{"formula": "triclinic KLi2MnBr6", "sg": "No. 2", "xc": "r2SCAN+U+rVV10", "average Bader volume per K atom [Å3]": 22.4, "average Bader volume per Li atom [Å3]": 3.8, "average Bader volume per Mn atom [Å3]": 10.8, "average Bader volume per Br atom [Å3]": 37.7}
{"formula": "monoclinic Sr4CmTi5O15", "sg": "No. 12", "xc": "r2SCAN+U", "average Bader volume per Sr atom [Å3]": 15.6, "average Bader volume of Cm [Å3]": 17.0, "average Bader volume per Ti atom [Å3]": 6.7, "average Bader volume per O atom [Å3]": 12.4}